optB88-vdW//rev-vdW-DF2 gives SiOC(CH3)(CHC(CH3)(O))/Rh(100) (remark: the same calculation in rev-vdW-DF2 missed its lab check) a formation energy (against CH4(g), H2O(g), SiH4(g) and H2(g)) of 1.61 eV. r2SCAN on HSE06 geometries predicts that Os on Ga's site in β-Ga2O3 (C2/m) (charge +1, spin 1, on the Ga site with 6 O at a mean 2.00 Å, about Cs symmetry, nucleus: Ga with 6 O at 1.92 to 2.09 Å, 3.11 Å from the atom with the most spin, mean of 2 alike) (remark: the isotropic part lacks core polarization; in a test radical the isotropic part was over 25% off the all-electron value) has an isotropic ⁶⁹Ga hyperfine coupling a of -18.6 MHz and an axial ⁶⁹Ga hyperfine coupling b (A∥ = a + 2b) of 0.42 MHz. ωB97M-V//ωB97X-D3(BJ) predicts that the gas-phase dissociation NiH(dmamp)⁻ → Ni(dmamp)⁻ + H (dmamp: 1-dimethylamino-2-methyl-2-propoxo) (remark: not checked against measurements; a ground state's spin is unsure) has a dissociation energy at 0 K of 3.45 eV. hybrid DFT (HSE06) gives the Cu interstitial in monoclinic hafnia (charge state +1) (remark: rough, as an atom is too loosely held to be harmonic) an on-site force constant of Cu (softest direction) of 2.0 eV/Å², an on-site force constant of Cu (intermediate direction) of 11.8 eV/Å² and an on-site force constant of Cu (stiffest direction) of 16.7 eV/Å². RPBE//rev-vdW-DF2 gives CH3NH2(ads) → CH3NH(ads) + H(ads) on Al-terminated D023-ZrAl3(110) (remark: not checked against measurements) a reaction energy (each species adsorbed separately) of -0.62 eV. LAK on r2SCAN geometries predicts that an O atom (bonded to 3 In; 3.44 Å from the defect) at an O vacancy (charge 0; the missing O was bonded to 3 In and 1 Zn; nearest metals In at 1.7 Å, In at 2.2 Å, Zn at 2.3 Å, In at 2.7 Å and Zn at 3.4 Å) in amorphous In-Zn oxide (In:Zn = 2:1) (remark: such values missed their lab check; a learned potential made the glass; it may ionize in a larger cell) has a quadrupole coupling C_Q of ¹⁷O of 1.73 MHz. HSE06 on r2SCAN geometries predicts that indium arsenide (F-43m) (under equibiaxial tensile strain in the (111) plane, relaxed along the normal) (remark: not checked against measurements) has an ideal biaxial strength (estimated at r2SCAN's peak strain) of 10.3 GPa. DFT (r2SCAN) predicts that a pair made of La substituting for Hf and N substituting for O in HZO (Pc) (ordered alloy, lowest-energy configuration for each charge state) (remark: the pair may not be bound; not checked against measurements) has a lowest principal value of the elastic dipole (positive if it expands the crystal) (charge -2, Fermi level at the valence band top) of 18.0 eV, a middle principal value of the elastic dipole (positive if it expands the crystal) (charge -2, Fermi level at the valence band top) of 26.1 eV and a highest principal value of the elastic dipole (positive if it expands the crystal) (charge -2, Fermi level at the valence band top) of 32.1 eV. transition-state theory with Eckart tunneling on r2SCAN-D4//ωB97X-D3(BJ) predicts that the gas-phase abstraction Ru(dmbd)(CO)3 + O → Ru(CH3C(CH2)C(CH2)CH2)(CO)3 + OH (dmbd: 2,3-dimethylbutadiene) (remark: not checked against measurements; in ωB97M-V at 300 °C it's limited by collisions, so only an upper bound; overstated, as the saddle lies below the reactants; the pair may be trapped as a complex) has a log10 of the rate constant in cm³ molecule⁻¹ s⁻¹ (100 °C, high-pressure limit) of -9.2, a log10 of the rate constant in cm³ molecule⁻¹ s⁻¹ (200 °C, high-pressure limit) of -9.2, a log10 of the rate constant in cm³ molecule⁻¹ s⁻¹ (300 °C, high-pressure limit) of -9.2 and a log10 of the rate constant in cm³ molecule⁻¹ s⁻¹ (400 °C, high-pressure limit) of -9.1. optB88-vdW//rev-vdW-DF2 gives Ni(dmap) adsorbed on Ni/Si-terminated NiSi(111) precovered with 10.4 O per nm² (1.54 nm² cell, dmap: 1-dimethylamino-2-propoxide) (remark: the same calculation in rev-vdW-DF2 missed its lab check on clean surfaces; the surface itself rearranges; the layer rearranges into a lower form than its reference; the layer has a lower arrangement that the search missed; may include a further rebuilding of the surface; the clean surface's cell may differ in width; it binds differently on the clean surface) a change in adsorption energy from the clean surface (positive if weaker) of -0.03 eV. rev-vdW-DF2 predicts that SiH3Cl on the Si-terminated (111) surface of CoSi2 precovered with 5.4 Co/nm² (lateral cell area: 1.12 nm²) (remark: this method missed its lab check on clean surfaces; an adsorbed state may be short-lived; it may split as it lands; it binds differently on the clean surface) has a change in adsorption energy from the clean surface (positive if weaker) of -2.05 eV. DFT (r2SCAN) predicts that a freestanding [111]-oriented nanowire, 0.56 nm in diameter, of osmium monosilicide (Pm-3m) (wire stoichiometry Os5Si5, 10 atoms in the 1D unit cell) has a share of the bulk's bonds lost in the ideal cut (bonds of up to 3.05 Å) of 46 % and a share of undercoordinated atoms in the ideal cut of 100 %.